First-principles data

Compound  Symmetry  System  Theory  Remark  Result
V4NiGa (010) surface  Cmmm  12.4 Å thin film  r2SCAN+SOC  -  density of states within about 0.2 eV of the Fermi level 1.055 states/eV per atom
Sc4FeGa3 (110) surface  P4/mmm  4.5 Å thin film  DFT-PBEsol  -  density of states within about 0.2 eV of the Fermi level 0.783 states/eV per atom
Ta4AuC2As (11-20) surface  P-6m2  6.5 Å thin film  DFT-r2SCAN  -  density of states within about 0.2 eV of the Fermi level 0.533 states/eV per atom
Ti5Ir6Zn  Immm  (001) surface, 18.5 Å film  DFT-HSE06  -  density of states within about 0.2 eV of the Fermi level 0.492 states/eV per atom
Mn2Fe5Co  P3m1  -  DFT-r2SCAN  -  density of states within about 0.2 eV of the Fermi level 1.210 states/eV per atom; shear modulus (Hill average) 180.2 GPa; Young's modulus (Hill average) 454.6 GPa; elastic constant C11 555.5 GPa; elastic constant C12 218.8 GPa; elastic constant C13 167.0 GPa
MoAl4 (100) surface  I4/m  9.8 Å thin film  DFT-HSE06  -  density of states within about 0.2 eV of the Fermi level 0.280 states/eV per atom
Ca2W2N5 (001) surface  C2/m  5.7 Å thin film  optB88-vdW  -  density of states within about 0.2 eV of the Fermi level 0.343 states/eV per atom
Zr6CuTe2 (10-10) surface  P-62m  19.7 Å thin film  r2SCAN+SOC  -  density of states within about 0.2 eV of the Fermi level 0.927 states/eV per atom
Ba2Ca7 (10-11) surface  P-31m  10.1 Å thin film  r2SCAN+D3(BJ)  -  density of states within about 0.2 eV of the Fermi level 1.414 states/eV per atom
Ir2O2F3 (001) surface  C2/c  10.8 Å thin film  r2SCAN+D3(BJ)  -  density of states within about 0.2 eV of the Fermi level 0.423 states/eV per atom
YZnRhGe2 (100) surface  I-4m2  6.0 Å thin film  DFT-PBEsol  doubtful  density of states within about 0.2 eV of the Fermi level 0.575 states/eV per atom
LaPdIn2  -  (001) thin film, thickness ~11 Å, Zn replacing the outermost In atoms  rev-vdW-DF2  -  density of states within about 0.2 eV of the Fermi level 0.685 states/eV per atom
full-Heusler MnCo2Al  -  -  DFT (LDA)  -  density of states within about 0.2 eV of the Fermi level 0.536 states/eV per atom; mean Fermi velocity 1.460 10⁵ m/s; spin polarisation near the Fermi level 90.51 %; largest spin moment on one atom 2.501 μB
Co3Cu4  R3m  (11-20) surface, 6.2 Å film  DFT-r2SCAN  -  density of states within about 0.2 eV of the Fermi level 0.523 states/eV per atom; spin polarisation near the Fermi level -43.01 %; largest spin moment on one atom 2.116 μB
Ir6Al2B (111) surface  Fm-3m  18.1 Å thin film  DFT-PBEsol  -  density of states within about 0.2 eV of the Fermi level 0.651 states/eV per atom
Si4C  R-3m  -  vdW-DF3-opt2  -  density of states within about 0.2 eV of the Fermi level 0.135 states/eV per atom
V3W2Al  P4/mmm  -  DFT-HSE06  -  density of states within about 0.2 eV of the Fermi level 0.479 states/eV per atom
CaCu2Al2 (100) surface  P4/nmm  8.3 Å thin film  DFT-PBEsol  doubtful  density of states within about 0.2 eV of the Fermi level 0.544 states/eV per atom
WPt3Cu2  P4/mmm  (110) surface, 3.9 Å film  MS-PBEl  -  density of states within about 0.2 eV of the Fermi level 0.825 states/eV per atom
CaAuZn2  -  (010) thin film, ≈10-Å-thick layer with the outermost Ca substituted by Sr, indices in the ordered crystal's lattice basis  DFT-PBEsol  -  density of states within about 0.2 eV of the Fermi level 0.618 states/eV per atom
V5Ir  Cmmm  -  vdW-DF2  -  density of states within about 0.2 eV of the Fermi level 0.810 states/eV per atom
ordered LaIn0.5Ga0.5 (110) surface  P4/mmm  8.0 Å thin film  r2SCAN+rVV10+SOC  -  density of states within about 0.2 eV of the Fermi level 1.021 states/eV per atom
TaIr2 (001) surface  I41/amd  12.0 Å thin film  r2SCAN+SOC  -  density of states within about 0.2 eV of the Fermi level 0.569 states/eV per atom
ZrPdSb (001) surface  Pnma  11.9 Å thin film  r2SCAN+SOC  -  density of states within about 0.2 eV of the Fermi level 0.598 states/eV per atom